{"formula": "LiCu2Ge", "sg": "Fm-3m", "xc": "PBEsol + Boltzmann transport", "remark": "the same calculation in r2SCAN missed its lab check", "λ_mfp at 295 K, from ρλ/ρ_e-ph [nm]": 13.9, "current-weighted electron MFP at 295 K [nm]": 15.4}
{"formula": "W(CO)6 on an initially clean (110) surface of NiAl", "case": "coverage 1.08 per nm², intact", "xc": "vdW-DF2", "remark": "at best metastable, as a reacted form is lower in r2SCAN+rVV10", "minimum C-Ni distance between adsorbate C and surface Ni [angstrom]": 1.92}
{"formula": "the gas-phase dissociative ionization e⁻ + AlH3(NH3) → AlH3⁺ + NH3 + 2 e⁻", "xc": "CCSD(T)//ωB97X-D3(BJ)", "remark": "not checked against measurements", "reaction threshold energy from thermochemistry at 0 K [eV]": 11.59}
{"formula": "wurtzite gallium mononitride", "sg": "P63mc, No. 186", "case": "interstitial zirconium (Zr_i), in the lowest form on its migration path", "xc": "PBEsol", "remark": "a rival form or path lies close; not checked against measurements", "relaxation volume at charge +2, Fermi level at the top of the valence band [Å^3]": 25.3, "relaxation volume of the defect with charge +2, electron chemical potential at the CBM [Å^3]": 36.5}
{"formula": "hexagonal Zn (zinc metal)", "sg": "P63/mmc, No. 194", "case": "CTB on (10-12)", "xc": "PBEsol on r²SCAN geometries", "remark": "not checked against measurements", "planar fault energy [mJ/m²]": 163}
{"formula": "α-cristobalite SiO2(101) with 4.9 single silanols per nm²", "case": "reaction O-SiH(NMe2)2* + H2O2 → O-Si(NMe2)2(OH)* + H2O (oxidant's insertion; following O-H* + SiH(NMe2)3 → O-SiH(NMe2)2* + HNMe2; the grafted Si is bonded to one O of the surface), 1.63 nm² cell", "xc": "transition-state theory on ωB97M-V//r²SCAN+rVV10", "remark": "not checked against measurements", "lg(k/s⁻¹), adsorbed state → TS, at 300 °C": -0.3, "lg(k/s⁻¹), adsorbed state → TS, at 400 °C": 1.7}
{"formula": "In-Ga-Zn oxide (amorphous, 1:1:2 metal atomic ratio)", "case": "In atom (with a share of the trapped electrons; neighbours O at 2.17, 2.19, 2.23 and 2.28 Å; nearest metal Zn at 2.66 Å; 1.89 Å from the defect) at an O vacancy (charge 0; the missing O was bonded to 1 In, 1 Ga and 2 Zn; nearest metals Zn at 1.6 Å, In at 1.9 Å, Zn at 2.3 Å, Ga at 2.5 Å and Zn at 3.2 Å)", "xc": "LAK on r²SCAN geometries", "remark": "such values missed their lab check, which had only other elements; a learned potential made the glass; it may ionize in a larger cell; includes a lasting rearrangement of the glass", "quadrupole coupling constant C_Q of ¹¹⁵In [MHz]": -238, "quadrupole asymmetry parameter η": 0.79}
{"formula": "gaseous SiH(OH)⁺", "case": "doublet, cation of: hydrido(hydroxo)silicon", "xc": "ωB97X-D3(BJ)", "mode 1 harmonic frequency (6 modes sorted low to high) [1/cm]": 532, "mode 2 harmonic frequency (6 modes sorted low to high) [1/cm]": 581, "mode 3 harmonic frequency (6 modes sorted low to high) [1/cm]": 717, "mode 4 harmonic frequency (6 modes sorted low to high) [1/cm]": 1081, "mode 5 harmonic frequency (6 modes sorted low to high) [1/cm]": 2094, "mode 6 harmonic frequency (6 modes sorted low to high) [1/cm]": 3825}
{"formula": "surface-fluorinated β-Ga2O3(010), 11.6 F nm⁻²", "case": "ligand transfer F* + Al(CH3)3 → CH3* + AlF(CH3)2, which hands CH3 to a top Ga atom (originally bonded to 3 F and 2 O; already with 1 CH3 in place of as many F), 1.37 nm² cell", "xc": "rev-vdW-DF2//r²SCAN+rVV10", "remark": "not checked against measurements; a ligand has nearly transferred in the adsorbed state; the surface is metastable, as it has a lower form", "binding energy of the reactant on the surface before reaction (negative if bound) [eV]": -1.87}
{"formula": "cleavage of surface-bound PH into adsorbed H and P atoms on the Ru/Si-terminated (110) facet of RuSi (isostructural with CsCl)", "xc": "RPBE//rev-vdW-DF2", "remark": "not checked against measurements", "energy change of the surface reaction, each species adsorbed on its own [eV]": -0.09}
{"formula": "dissociation step *CHC → *CH + *C on the (111) facet of Ir", "xc": "harmonic transition-state theory on rev-vdW-DF2", "remark": "this method missed its lab check on barriers", "log₁₀ of the forward rate constant k_f (s⁻¹) at 200 °C": 5.1, "log₁₀ of the forward rate constant k_f (s⁻¹) at 300 °C": 6.4, "log₁₀ of the forward rate constant k_f (s⁻¹) at 400 °C": 7.3, "log10 of the reverse rate constant in s⁻¹ at 300 °C, per site at unit coverages": 0.4}
{"formula": "In-Ga-Zn oxide (amorphous, 2:1:2 metal atomic ratio)", "case": "In atom (bonded to 5 O and 1 H; to 6 O without the defect; 2.16 Å from the defect) at an O vacancy holding one H (charge +1; as H on metal; the missing O was bonded to 2 In, 1 Ga and 1 Zn; nearest metals Zn at 1.9 Å, In at 2.2 Å, Ga at 2.4 Å, In at 2.6 Å and Zn at 3.1 Å)", "xc": "r2SCAN", "remark": "such values missed their lab check, which had only other elements; a learned potential made the glass", "quadrupole coupling constant C_Q of ¹¹⁵In [MHz]": 217, "quadrupole asymmetry parameter η": 0.73}